C2 Hf2 N3 Nb3 [C2/m], (100) face, 4.6 Å thin film by PBEsol -> electronic density of states near the Fermi level (within about 0.2 eV) 0.827 states/eV per atom
chalcopyrite-ordered GaAs<sub>0.5</sub>Sb<sub>0.5</sub>, Se<sub>As</sub> defect, on 1 of 8 sublattice sites by AM05 (remark: doubtful: it includes the strain energy of another functional's geometry) -> ΔE<sub>sub</sub> 0.20 eV
Ti3Al [P63/mmc], (10-10) surface, 14.8 Å film by r2SCAN -> surface energy γ 2.24 J/m^2
K2 Na2 O4 Th1 [C2/m], (001) face, 14.2 Å thin film by HSE06 -> E<sub>vac</sub> − E<sub>VBM</sub> 3.41 eV
O3 Os1 Pb1 [I4<sub>1</sub>/amd], neutral Os<sub>i</sub> defect, 40-atom simulation cell, with respect to the elemental phases by PBEsol -> formation energy E<sub>f</sub> 4.48 eV
Al3 Ga2 In2 Sb7 [Imm2], neutral Sb<sub>In</sub> defect, simulation box of 28 atoms by PBEsol -> calculated HOMO-LUMO energy gap ΔE<sub>HL</sub> 0.000 eV
F2 O3 Sr4 [C2/m] by SevenNet-l3i5+D3(BJ) (machine-learned potential) -> V/N 19.0 Å³/atom
RuIn3 [P42/mnm], (100) surface, 17.5 Å film by r2SCAN -> mean distance to the closest neighbouring atom 2.667 angstrom, distance between the top and bottom atomic planes of the slab 15.89 angstrom, separation of the closest pair of atoms 2.544 angstrom
Ir2 Mn1 Te6 [C2/m], (010) face, 5.9 Å thin film by r2SCAN -> magnetic moment per atom 0.41 μB per atom
V6NiPt3 [Amm2] by PET-OMat-S (machine-learned potential) -> Debye temperature from elastic constants 232.9 K
caesium peroxide [Cmce], (110) face, 10.6 Å thin film by HSE06 -> calculated bandgap energy 2.03 eV
Cu1 Pt2 Zn1 [R-3m], (11-20) face, 5.5 Å thin film by r²SCAN+SOC -> electronic density of states near the Fermi level (within about 0.2 eV) 0.555 states/eV per atom